formula  symmetry  case  theory  work function [eV]
AgCo(11-20) surface  R-3m  6.7 Å film  PBE  4.0
HfN2Zr(100) surface  Pmmn  6.3 Å film  r²SCAN  4.0